Simulation summary

| Compound | Symmetry | System | Theory | Remark | Result |
|---|---|---|---|---|---|
| Ta2WMoS8 | Pmm2 | neutral Ta vacancy (site 1 of 2), 24-atom cell, from the pure elements | MACE-MPA-0 (machine-learned potential) | doubtful: it includes the strain energy of another functional's geometry | ΔEf 5.2 eV |
| ordered MoSe₀.₅Te₁.₅ | #25 | Br_{Te} center (site 1 of 3), 1 in 12 | rev-vdW-DF2 | - | unit-cell edge length a 3.457 Å; cell parameter along the b axis 13.94 Å; unit-cell edge length c 5.981 Å; average nearest-neighbor distance at the 3-coordinate dopant site 2.612 Å; atomic volume change ΔΩ/Ω0 -0.689 % |
| Ti₃VCN(1 0 0) slab | #44 | 8.1 Å film | optB88-vdW | - | work function φ 3.2 eV |
| intermetallic TiVMnCo | #99 | - | PBEsol | - | magnetic moment 0.2 μB/atom |
| SrCu₂Sb₂ (strontium copper antimonide) | #129 | Cd_{Sb} center (5-fold site), 25% Cd | r2SCAN | - | unit-cell edge length a 4.629 Å; unit-cell edge length c 10.50 Å; average nearest-neighbor distance at the 5-coordinate dopant site 2.673 Å; atomic volume change ΔΩ/Ω0 0.107 % |
| Ti₂BC(1 0 0) slab | #11 | 13.1 Å film | r2SCAN | - | work function φ 3.1 eV |
| Sn3PtS3Se3Te2 | Pm | - | PBEsol | - | average distance from Pt to its 6 nearest neighbors 2.445 Å; average distance from Sn to its 6 nearest neighbors 2.754 Å |
| intermetallic CuInAl(1 1 0) slab | #216 | 6.5 Å film | PBE | - | work function φ 4.3 eV |